formula, symmetry, case, method, remark, result
Cu, Fm3̄m, "(211) slab, slab thickness 15.3 Å, relaxed 1×1 surface cell, interlayer spacing at the cut 0.73 Å, Cu at a depth of 1.29 Å from the outermost atom", r²SCAN, -, outward relaxation relative to the bulk-terminated position 0.04 Å; in-plane shift Δr∥ from the bulk lattice site 0.03 Å; net Bader charge -0.02 e; closest Cu–Cu separation 2.479 Å
amorphous 3:1:2 indium-gallium-zinc oxide, -, "In atom (bonded to 5 O; 2.41 Å from the defect) at an O vacancy (charge +2; the missing O was bonded to 4 In; nearest metals In at 2.0 Å, In at 2.3 Å, In at 2.4 Å, In at 2.4 Å and Ga at 3.3 Å)", r²SCAN, "not checked against measurements; a learned potential made the glass; includes a lasting rearrangement of the glass; without the cell's charged background, about 0.2 eV higher per unit of positive charge; with the core hole its sign may differ", initial-state In 1s core-level binding energy shift relative to the In average in the defect-free film 0.31 eV; initial-state In 1s core-level binding energy shift relative to the same atom in the defect-free structure -0.10 eV